First-principles data

formula, space group, theory, remark, formation energy [eV per atom]
H2V2O5, "C2/m, no. 12", PBEsol, -, -1.96
Ta3NbCo4P4, Pm, SOGGA11, -, -0.84
ordered Ti0.5Hf0.5PtSe4, "P2/m, no. 10", LDA, doubtful: it includes the strain energy of another functional's geometry, -0.72
ordered LaCuAs0.75P0.25, "Imm2, no. 44", BEEF-vdW, doubtful: it includes the strain energy of another functional's geometry, -0.93
Sc2Ge, P4/nmm, MACE-MPA-0 (machine-learned potential), -, -0.67
W3S5Te, "Cm, no. 8", r²SCAN+D3(BJ), -, -0.81
BaSeS, Cc, LDA, -, -1.48
Sc3Ru2Ir, "P4/mmm, no. 123", PET-OMAD-S (machine-learned potential), -, -0.69
ordered K0.75Rb0.25LiTe, "I4mm, no. 107", PBEsol, -, -1.07
SrCa2Au3, "P4/mmm, no. 123", rev-vdW-DF2, doubtful: it includes the strain energy of another functional's geometry, -0.81
CaY5Ru4, "P4/mmm, no. 123", PBEsol, -, -0.22
FeCo3Ni4, "R3m, no. 160", PBEsol, -, 0.02
BaLaPd2Sb2, "P-3m1, no. 164", PBEsol, -, -1.04
Sr8RhAu2, "C2/m, no. 12", HSE06, doubtful: it includes the strain energy of another functional's geometry, -0.37
ScRu4Sn3, "I4/mmm, no. 139", PET-OMat-S (machine-learned potential), -, -0.32
CsKSiF6, "F-43m, no. 216", SevenNet-l3i5 (machine-learned potential), -, -3.18